Computed values

1. amorphous InGaZnO₄ cooled from the melt at 270 K/ps, Ga atom (neighbours O at 1.86, 1.92, 1.93 and 2.20 Å; H at 1.59 Å; nearest metal Zn at 2.94 Å; 1.59 Å from the defect) at interstitial H (charge -1; as H on metal; nearest metals Ga at 1.6 Å, Zn at 2.3 Å, Zn at 2.5 Å, In at 3.1 Å and Ga at 3.1 Å): r²SCAN ΔSCF (remark: not checked against measurements; a learned potential made the glass; usually not the lowest form at this charge; without the cell's charged background, about 0.2 eV higher per unit of positive charge) XPS chemical shift ΔEb of the Ga 2p level relative to its mean in the defect-free film -0.32 eV